{"compound": "half-Heusler LuPtBi", "space_group": "F-43m", "method": "PBE", "enthalpy of formation [eV per atom]": -0.96}
{"compound": "U2LaTe6", "space_group": "Immm, orthorhombic", "method": "PBE", "enthalpy of formation [eV per atom]": -0.81}